Computed values

compound & case & functional & remark & E_b(solute–V_Ru), neighbouring pair, positive for attraction [eV] \\
\hline
La at an Ru site in a-Ru50Zr50 & site-averaged & r2SCAN & not checked against measurements; a learned potential made the glass; some hops differ from the host atom's; only 2 sites gave a value; sites were chosen for an easy hop of the host's atom & 0.52 \\